Computed values

*MoOI2 → *MoOI + *I over Mo(111) by harmonic transition-state theory on rev-vdW-DF2 (remark: this method missed its lab check on barriers; a bond is so stretched that an adsorbate may be little more than its pieces) => log10 k_fwd (s⁻¹) at 200 °C 11.1, log10 k_fwd (s⁻¹) at 300 °C 11.4, log10 k_fwd (s⁻¹) at 400 °C 11.5
CC(C)CHCHCC* → CCHCHC(C)C* + C* on Ru(10-15) by harmonic transition-state theory on rev-vdW-DF2 (remark: this method missed its lab check on barriers) => log10 k_fwd (s⁻¹) at 200 °C -5.3, log10 k_fwd (s⁻¹) at 300 °C -2.1, log10 k_fwd (s⁻¹) at 400 °C 0.2, log10 of the reverse rate constant in s⁻¹ at 300 °C, per site at unit coverages -0.1